DFT results

LaOs2B2 in P6222 was studied in r2SCAN+rVV10, where its volumetric mass density equals 11.71 g cm⁻³, its energy relative to competing phases equals 85 meV per atom, its atomization energy per atom equals 7.21 eV per atom and its density of states at the Fermi level equals 0.57 per eV per atom. Within r²SCAN, Li8Mg in I4/mmm is found to have a volumetric mass density of 0.71 g cm⁻³, an energy relative to competing phases of 4 meV per atom, an atomization energy per atom of 1.60 eV per atom and a density of states at the Fermi level of 0.46 per eV per atom. Within r²SCAN, CaO3Rh in C2/m is found to have a volumetric mass density of 4.62 g cm⁻³, an energy relative to competing phases of 133 meV per atom, an atomization energy per atom of 4.99 eV per atom and a density of states at the Fermi level of 0.34 per eV per atom. Within r²SCAN, AgB8Hf2In5O24 in P63/m is found to have a volumetric mass density of 5.80 g cm⁻³, an energy relative to competing phases of 22 meV per atom and an atomization energy per atom of 6.10 eV per atom. PdSc16Se32Sr7 in P-1 was studied in HSEsol, where its volumetric mass density equals 4.54 g cm⁻³ and its energy relative to competing phases equals 68 meV per atom. WTeSe in Pnma was studied in r2SCAN+rVV10, where its volumetric mass density equals 9.15 g cm⁻³, its energy relative to competing phases equals 35 meV per atom and its atomization energy per atom equals 4.84 eV per atom. Within r²SCAN, O7P2V in P212121 is found to have a volumetric mass density of 2.86 g cm⁻³, an energy relative to competing phases of 33 meV per atom and an atomization energy per atom of 5.53 eV per atom. GaBr in Cmcm was studied in r2SCAN+rVV10, where its volumetric mass density equals 4.70 g cm⁻³, its energy relative to competing phases equals 109 meV per atom and its atomization energy per atom equals 2.78 eV per atom. AlTi15O32 in C2 was studied in r2SCAN+U, where its volumetric mass density equals 3.82 g cm⁻³. Within r2SCAN+rVV10, GaGeHgLiP4 in I-4 is found to have a volumetric mass density of 4.18 g cm⁻³, an energy relative to competing phases of 115 meV per atom and an atomization energy per atom of 3.15 eV per atom. Within r2SCAN+D4, BiSbSe2S in P-6m2 is found to have a volumetric mass density of 5.85 g cm⁻³ and an energy relative to competing phases of 37 meV per atom. PbSnTa2S4 in R3m was studied in r2SCAN+rVV10, where its volumetric mass density equals 7.91 g cm⁻³, its energy relative to competing phases equals 78 meV per atom, its atomization energy per atom equals 5.37 eV per atom and its density of states at the Fermi level equals 0.47 per eV per atom. Within PBEsol, InPt8Si7Ti8 in F-43m is found to have a volumetric mass density of 9.19 g cm⁻³, an energy relative to competing phases of 115 meV per atom and a density of states at the Fermi level of 0.51 per eV per atom. Within r²SCAN, NbOsSi2 in Pbam is found to have a volumetric mass density of 9.73 g cm⁻³, an energy relative to competing phases of 56 meV per atom, an atomization energy per atom of 6.50 eV per atom and a density of states at the Fermi level of 0.47 per eV per atom. O4Zn2Zr in R-3 was studied in r²SCAN, where its volumetric mass density equals 5.05 g cm⁻³ and its atomization energy per atom equals 5.25 eV per atom. Within r²SCAN, As2Mg7Te14Zn10 in Fmm2 is found to have a volumetric mass density of 4.75 g cm⁻³ and an atomization energy per atom of 2.64 eV per atom. Pb31SSe32 in C2/m was studied in HSEsol, where its volumetric mass density equals 8.25 g cm⁻³ and its energy relative to competing phases equals 33 meV per atom. Within r²SCAN, BLiO4Zn2 in I-42m is found to have a volumetric mass density of 4.64 g cm⁻³, an energy relative to competing phases of 32 meV per atom and an atomization energy per atom of 4.83 eV per atom. Within r²SCAN, BaO6SrTaY in Pc is found to have a volumetric mass density of 6.71 g cm⁻³, an energy relative to competing phases of 12 meV per atom and an atomization energy per atom of 6.74 eV per atom. In the lab, CuSe (P63/mmc) shows a cohesive energy of 603 kJ/mol, or 3.12 eV per atom (heats of formation). In the lab, CuSe (klockmannite, P63/mmc) shows a density of 5.99 g/cm³ (natural mineral). Within r²SCAN, orthorhombic copper monoselenide is found to have a volumetric mass density of 6.03 g cm⁻³, an energy relative to competing phases of 18 meV per atom, an atomization energy per atom of 3.40 eV per atom and a density of states at the Fermi level of 0.30 per eV per atom. LiNa3NiO12Sn4 in P2/m was studied in r²SCAN, where its volumetric mass density equals 4.90 g cm⁻³, its energy relative to competing phases equals 124 meV per atom and its atomization energy per atom equals 4.37 eV per atom. Be7Cu16Ge7PbSiTe32 in P1 was studied in HSEsol, where its volumetric mass density equals 6.05 g cm⁻³ and its energy relative to competing phases equals 22 meV per atom. F48In7LaSc7Tl in R3 was studied in r2SCAN0, where its volumetric mass density equals 3.81 g cm⁻³ and its energy relative to competing phases equals 23 meV per atom. Within r²SCAN, C4ScZr3 in R-3m is found to have a volumetric mass density of 5.84 g cm⁻³, an energy relative to competing phases of 62 meV per atom, an atomization energy per atom of 7.28 eV per atom and a density of states at the Fermi level of 0.29 per eV per atom.